| Formula | Symmetry | Method | Bulk modulus B [GPa] |
|---|---|---|---|
| cubic CaY3CO3 | Pm-3m | r²SCAN | 143 |